{"compound": "PtNi₂(010)", "space_group": "C2/m", "system": "film thickness 5.5 Å", "method": "MEAM (force field)", "surface energy [J/m2]": 2.01}
{"compound": "SrPtO₃(112̄0)", "space_group": "R3̄", "system": "film thickness 8.3 Å", "method": "r²SCAN+D3(BJ)", "surface energy [J/m2]": 1.23}
{"compound": "Cd₂OTe(110)", "space_group": "I4̄2d", "system": "film thickness 6.1 Å", "method": "r2SCAN meta-GGA", "surface energy [J/m2]": 0.44}
{"compound": "AlB₂PAs₂(100)", "space_group": "Imm2", "system": "film thickness 7.0 Å", "method": "SCAN", "remark": "doubtful: it includes the strain energy of another functional's geometry", "surface energy [J/m2]": 1.12}
{"compound": "Pt2Al", "space_group": "Pnma", "system": "(100) surface, 10.8 Å film", "method": "r²SCAN+SOC", "remark": "doubtful: it includes the strain energy of another functional's geometry", "surface energy [J/m2]": 1.98}
{"compound": "Ta₂MoN₃(101̄1)", "space_group": "P6̄2m", "system": "film thickness 9.7 Å", "method": "HSEsol", "remark": "doubtful: it includes the strain energy of another functional's geometry", "surface energy [J/m2]": 2.29}
{"compound": "AgZnAsO₄(100)", "space_group": "I4̄", "system": "film thickness 5.0 Å", "method": "r²SCAN+rVV10", "remark": "doubtful: it includes the strain energy of another functional's geometry", "surface energy [J/m2]": 0.66}
{"compound": "Ca3Pd2Ga3Ge", "space_group": "P-62m", "system": "(10-10) surface, 18.8 Å film", "method": "HSE12", "remark": "doubtful: it includes the strain energy of another functional's geometry", "surface energy [J/m2]": 0.91}
{"compound": "Hf₃Ti₂TaN₆(010)", "space_group": "C2/m", "system": "film thickness 14.0 Å", "method": "r2SCAN meta-GGA", "surface energy [J/m2]": 2.71}
{"compound": "Ni₈Al(001)", "space_group": "I4/mmm", "system": "film thickness 5.2 Å", "method": "GGA-PBEsol", "surface energy [J/m2]": 2.64}
{"compound": "Ga5PAs2Sb2", "space_group": "Cm", "system": "(010) surface, 6.1 Å film", "method": "HSE06 hybrid DFT", "surface energy [J/m2]": 0.64}
{"compound": "In₃P₂As(101̄0)", "space_group": "P6₃mc", "system": "film thickness 3.6 Å", "method": "r2SCAN meta-GGA", "surface energy [J/m2]": 0.47}
{"compound": "La2CoSi", "space_group": "R3m", "system": "(11-20) surface, 6.1 Å film", "method": "DFT-LDA", "remark": "doubtful: it includes the strain energy of another functional's geometry", "surface energy [J/m2]": 1.13}
{"compound": "L12 PtCu₃(111)", "system": "film thickness 4.2 Å", "method": "r2SCAN meta-GGA", "surface energy [J/m2]": 1.65}
{"compound": "BeZn₃S₄(100)", "space_group": "I4̄2m", "system": "film thickness 10.5 Å", "method": "PET-OMat-S (machine-learned potential)", "surface energy [J/m2]": 1.20}
{"compound": "ordered Cd₀.₅Zn₀.₅S(010)", "space_group": "Pmc2₁", "system": "film thickness 20.6 Å", "method": "Stillinger-Weber (force field)", "surface energy [J/m2]": 0.84}
{"compound": "RuRh4", "space_group": "R-3m", "system": "(10-11) surface, 4.6 Å film", "method": "HSE06 hybrid DFT", "remark": "doubtful: it includes the strain energy of another functional's geometry", "surface energy [J/m2]": 2.67}
{"compound": "Mn₃Rh₂Pt(101̄0)", "space_group": "P3̄m1", "system": "film thickness 11.1 Å", "method": "GGA-PBEsol", "surface energy [J/m2]": 2.38}
{"compound": "CaPtPdGa₂(100)", "space_group": "P4/nmm", "system": "film thickness 4.1 Å", "method": "r²SCAN+SOC", "surface energy [J/m2]": 1.09}
{"compound": "RhIn2", "space_group": "I4/mcm", "system": "(101) surface, 6.4 Å film", "method": "GGA-PBEsol", "remark": "doubtful: the cells may differ in a second way, such as a distortion that only some of them made, so their differences needn't come from the stated change", "surface energy [J/m2]": 1.02}
{"compound": "Ti₂WRh(110)", "space_group": "P4/mmm", "system": "film thickness 6.6 Å", "method": "HSE06 hybrid DFT", "remark": "doubtful: it includes the strain energy of another functional's geometry", "surface energy [J/m2]": 2.82}
{"compound": "TiMo₆(100)", "space_group": "Fmmm", "system": "film thickness 6.3 Å", "method": "r2SCAN meta-GGA", "surface energy [J/m2]": 3.29}
{"compound": "Zr2ZnIn", "space_group": "I4/mmm", "system": "(100) surface, 6.5 Å film", "method": "GGA-PBEsol", "surface energy [J/m2]": 1.58}
{"compound": "HfIrCoIn(110)", "space_group": "F4̄3m", "system": "film thickness 4.5 Å", "method": "HSE06 hybrid DFT", "remark": "doubtful: it includes the strain energy of another functional's geometry", "surface energy [J/m2]": 1.89}